DFT results

ordered Si0.5Ge0.5 (P3m1, No. 156) by DFT-LDA (remark: doubtful: the gap is so narrow that the bands may be inverted) -> electron effective mass m* 0.24 m0
BaAl2TiO6 (P4/mmm) by BLYP -> electron effective mass m* 0.95 m0
hexagonal La2O3, biaxial ε∥ = -2%, (0001) plane by GGA-PBEsol -> electron effective mass m* 1.24 m0
Mo2SSe2Te (Cm), -1.2% uniaxial strain along [001] by PBE+D3(BJ) (remark: doubtful) -> electron effective mass m* 0.54 m0
ordered Ga0.25In0.25Al0.5N (P4/mmm, No. 123) by PBE+D3 -> electron effective mass m* 0.27 m0
ordered PbZr0.5Ti0.5O3 (Pmm2, No. 25), biaxial ε∥ = -2.25%, (001) plane by rev-vdW-DF2 (remark: doubtful) -> electron effective mass m* 1.12 m0
marcasite FeS2 (Pnnm) by GGA-PBEsol -> electron effective mass m* 1.44 m0
wurtzite MgSe, applied [0001]–[11-20] shear of +1.8% by GLLB-SC -> electron effective mass m* 0.24 m0
Rb4RuS4 (P-43m, No. 215) by GGA-PBEsol (remark: doubtful: the gap is so narrow that the bands may be inverted) -> electron effective mass m* 1.03 m0
O6Pb3Se (Cmcm, No. 63) by vdW-DF-C09 -> electron effective mass m* 0.61 m0
AlLuO6Sc2 (P-6m2, No. 187), -1.5% uniaxial strain parallel to [0001] by GGA-PBEsol -> electron effective mass m* 0.60 m0
W3MoS2Se6 (P3m1), +2.4% uniaxial strain along [11-20] by r2SCAN+rVV10 (remark: doubtful) -> electron effective mass m* 0.56 m0
CGeRb4S2Si2 (Cm, No. 8), +1.6% uniaxial strain parallel to [100] by GLLB-SC -> electron effective mass m* 0.83 m0
In2GaAlP4 (P-4m2) by GGA-PBEsol -> electron effective mass m* 0.12 m0
Ge2HfO6Si (P4/mmm, No. 123) by GGA-PBE -> electron effective mass m* 0.23 m0
CaClF (P4/nmm, No. 129), biaxial ε∥ = +1.5%, (001) plane by GGA-PBE -> electron effective mass m* 0.70 m0
ordered Cd0.6Mg0.4S0.8Se0.2 (R3m, No. 160) by r2SCAN meta-GGA -> electron effective mass m* 0.20 m0
AlB3N4 (P3m1, No. 156), biaxial ε∥ = +1%, (11-20) plane by r2SCAN+D4 -> electron effective mass m* 0.75 m0
GaN, isolated sheet by GGA-PBE -> electron effective mass m* 0.23 m0
CoNa2O4Sn (C2/m, No. 12), biaxial ε∥ = -1%, (001) plane by r2SCAN meta-GGA -> electron effective mass m* 0.63 m0
K2CaC2O6 (R-3m), -1.5% biaxial strain in the (0001) plane, other dimensions held by SCAN -> electron effective mass m* 0.81 m0
CdPbTe2 (P3m1, No. 156) by PBE+D3 -> electron effective mass m* 0.29 m0
ordered W0.75Mo0.25O3 (I4mm, No. 107), -0.8% uniaxial strain parallel to [001] by MS2 (remark: doubtful) -> electron effective mass m* 0.23 m0
O7Pb3Zr2 (I4/mmm, No. 139), under 3 GPa pressure by GGA-PBE -> electron effective mass m* 0.39 m0